Calculated properties

## Sn at the coincidence interface of Ru(0001) with Si-terminated 3C-SiC(111), one solute atom per 0.76 nm², matched at 4:3 surface cells, rotated by 30°, SiC strained by 1.4% and 1.4%
RPBE results
remark: the same calculation in r2SCAN missed its lab check; an idealized interface, with no sites tried inside the SiC
solute-induced change in the work of separation per solute atom in the Rice-Wang model, solute on the Ru side after fracture (negative = embrittling): -1.52 eV

## one F atom on free-standing graphene with a Stone-Wales defect
RPBE-D3(0) on r2SCAN+rVV10 geometries results
remark: barely checked against measurements
Eb (most stable site, vs. free atom, positive when bound): 2.51 eV
energy relative to ½ F2, at its deepest site: -1.53 eV
energy relative to an adatom on the pristine sheet, at its deepest site: -0.98 eV